Calculated properties

At the r2SCAN+rVV10 level, Hf3TlC (Pm-3m, No. 221) shows a heat of formation of -0.44 eV atom⁻¹. According to r²SCAN, Zr5Al3N (P63/mcm, No. 193) has a heat of formation of -0.80 eV atom⁻¹. According to HSE, Cs3BAs2 (C2/c, No. 15) has a heat of formation of -0.42 eV atom⁻¹. At the r²SCAN level, PrGeO (R-3m, No. 166) shows a heat of formation of -2.23 eV atom⁻¹. According to HSE, Al2Te3 (Cc, No. 9) has a heat of formation of -0.57 eV atom⁻¹. In experiments on Al2Te3 (phase not stated), the formation enthalpy is -0.676 eV/atom (298 K, combustion microbomb calorimetry). At the r²SCAN level, YRh2Si (Fm-3m, No. 225) shows a heat of formation of -0.73 eV atom⁻¹. At the optB86b-vdW level, Pb3S2Br2 (C2/m, No. 12) shows a heat of formation of -0.71 eV atom⁻¹. At the r2SCAN+U level, ordered inverse spinel Mg2TiO4 shows a heat of formation of -3.19 eV atom⁻¹. Measurements on Mg2TiO4 (Fd-3m) find a formation enthalpy of -2164 kJ/mol (298 K).